Formula; System; Method; Remark; Result
N segregant at the Σ11 (113)[1-10] STGB in fcc Cu; 0.85 nm² per solute atom; DFT-r2SCAN; not checked against measurements; free surface segregation energy E_seg (bulk Cu interstitial reference, most stable site on either fracture surface, exothermic negative) -1.18 eV
amorphous In-Zn oxide (In:Zn = 1:3); O atom (of those within 4 Å) whose 1s level changes most at an O vacancy (charge +2); LAK ΔSCF on r2SCAN geometries; "not checked against measurements; a learned potential made the glass; without the cell's charged background, about 0.2 eV higher per unit of positive charge; some sites include a lasting rearrangement of the glass"; "O 1s core-level shift (CLS) averaged over 16 sites and referenced to the mean O binding energy in the defect-free film 0.24 eV; lowest O 1s core-level shift among 16 sites, relative to the mean O 1s binding energy of the defect-free film -0.59 eV; shift in O 1s core-electron binding energy (ΔCEBE) from the O average of the film without defects, maximum of 16 sites 0.90 eV; O 1s XPS binding energy shift from the oxygen average of the defect-free film, mean of the 4 sites coordinated to 2 In and 2 Zn 0.24 eV; O 1s XPS binding energy shift from the oxygen average of the defect-free film, mean of the 6 sites coordinated to 1 In and 3 Zn 0.34 eV; mean O 1s binding energy of the 3 sites bound to 4 Zn minus that of all O atoms in the defect-free film 0.33 eV"
CH3OH adsorbed on C54-TiSi2(111) with Si termination; -; rev-vdW-DF2; -; "shortest adsorbate-to-substrate O–Ti bond distance 2.36 Å; internal C-H bond length of the adsorbate 1.10 Å; internal C-O bond length of the adsorbate 1.45 Å; internal O-H bond length of the adsorbate 0.98 Å"
the reaction Rh(acac)(CO)2* + H* → Rh(CO)2* + Hacac* on Rh(211); Hacac: acetylacetone (enol), acac: acetylacetonate; rev-vdW-DF2; this method missed its lab check; activation energy relative to the separately adsorbed reactants 0.82 eV